Simulation summary

| formula | symmetry | method | result | experiment |
|---|---|---|---|---|
| Mg2Na2KSb4 | No. 129 | DFT-r2SCAN | density 3.88 g/cm³; energy above competing phases 63 meV/atom; cohesive energy 2.36 eV/atom; states at Fermi level 0.35 per eV per atom | - |
| ferroelectric NbLiO3 | - | vdW-DF-cx | density 4.63 g/cm³; energy above competing phases -22 meV/atom | density 4.63 g/cm³ (single crystal) |